Simulation summary

O vacancy with added NH near the interface of amorphous HfO2 on amorphous In2O3, a-In2O3 side of interface 1, d = 0.6 Å
functional: TASK
remark: one site in one model; a metastable level in HSE06; the glass itself may hold the carrier; includes a wider rearrangement of the stack; the same calculation in HSE06 missed its lab check
E(+2/+1) − EV, with EV of amorphous In2O3: 1.26 eV